First-principles data

Crystal & Symmetry & System & Method & Remark & Result \\
\hline
ordered Sn$_{0.5}$Si$_{0.5}$O$_{2}$ & C2 & at 4.5 GPa & GLLB-SC & - & calculated band gap 5.61 eV \\
In$_{3}$PAsSb & Imm2 & +0.75% biaxial strain in the (001) plane & PBEsol+D3 & - & volume 29.2 Å³ per atom \\
SnO & - & 2D sheet, -1.2% biaxial strain in its plane & r2SCAN meta-GGA & - & ΔE vs. the undeformed cell 2.930 meV atom⁻¹; avg. in-plane σ$_{2D}$ (tension > 0) -1.130 N/m \\
Pb2SSe & - & sheet, +2% uniaxial strain along a shortest lattice vector & HSEsol & doubtful & E$_{vac}$ − E$_{VBM}$ 4.69 eV \\
LiBiZr2Se6 & Pmm2 & at 1.5 GPa & DFT-LDA & - & volume 26.9 Å³ per atom \\
antiperovskite Co$_{3}$ZnC & - & - & DFT (PBE) & - & ΔE$_{f}$ -0.04 eV atom⁻¹ \\
ZnAl & Fd$\bar{3}$m & on the lattice of LiAl & WC & - & DOS near E$_{F}$ (about ±0.2 eV) 0.350 states/eV per atom; average band velocity magnitude at E$_{F}$ 13.41 10⁵ m/s \\
MoAs & I41md & - & SCAN & - & DOS near E$_{F}$ (about ±0.2 eV) 0.620 states/eV per atom; average band velocity magnitude at E$_{F}$ 3.794 10⁵ m/s \\